Simulation summary

* BaAu₂GeSe₄ (No. 23): PBE m_e* 0.52 m_e
* CuGe₂P₃ (No. 44): PBEsol, quasi-harmonic to first order PBEsol coefficient of linear thermal expansion (CLTE) at 300 K, averaged over the three axes 6.3 ×10⁻⁶ K⁻¹, PBEsol mean coefficient of linear thermal expansion (CLTE) between 300 and 1000 K 7.3 ×10⁻⁶ K⁻¹, PBEsol Grüneisen parameter γ at 300 K 0.85, thermal pressure coefficient αK_T at 300 K (PBEsol) 1.63 MPa/K [experiment: CuGe2P3 (phase not stated): linear thermal expansion coefficient 8.21 10⁻⁶/K (300 K)]
* Na2SrSnS4 (I-42m): r2SCAN static dielectric constant ε_0 14.1
* CaPdAlSi (No. 63): PBEsol enthalpy of formation -0.73 eV/atom
* KNi₃InS₂ (No. 166): r2SCAN ρ 4.50 g/cc, cohesive energy (E_coh) 3.87 eV/atom, density of states at the Fermi energy 0.128 per eV per atom
* Rb₂TeO₃ (No. 14): r2SCAN enthalpy of formation -1.60 eV/atom
* pseudobrookite Sc₂TiO₅: r2SCAN static dielectric constant ε_0 21.4
* Cs₂NaBP₂ (No. 71): r2SCAN ρ 3.01 g/cc, decomposition energy ΔE_d (compound minus competing phases) 69 meV/atom, cohesive energy (E_coh) 3.05 eV/atom
* YRh2Zn (P4/mmm): r2SCAN enthalpy of formation -0.68 eV/atom
* LiPbTb₃Te₃ (No. 221): HSE06 (remark: 4f levels left out) computed E_g 0.00 eV
* Ba₂SmTaO₆ (No. 148): HSE06 (remark: 4f levels left out) computed direct gap E_g^dir 5.21 eV
* Y₃Se₂I₂ (No. 166): r2SCAN+rVV10, for the best-conducting or the mean polarisation lowest plasmon energy (best-conducting or mean polarization) 2.49 eV